First-principles data

NaLaP$_2$O$_7$ in Pnma by r2SCAN (remark: has imaginary modes; without LO-TO splitting) → highest zone-center phonon 1228 cm-1
KLaSiS$_4$ in P2$_1$/m by r²SCAN+rVV10 (remark: has imaginary modes; without LO-TO splitting) → highest zone-center phonon 566 cm-1
Y$_3$Zn$_{11}$ in Immm by r2SCAN (remark: without LO-TO splitting) → highest zone-center phonon 224 cm-1
YMnS$_3$ in Pnma by r2SCAN (remark: without LO-TO splitting) → highest zone-center phonon 330 cm-1